r2SCAN run on Mo3Ti (space group P4/mmm) finished: C13 = 152.0 GPa, C33 = 381.9 GPa, C44 = 52.83 GPa, Drude plasma energy ħω_p averaged over directions = 7.486 eV, ħω_p,ab = 7.440 eV, c-axis Drude plasma frequency = 7.577 eV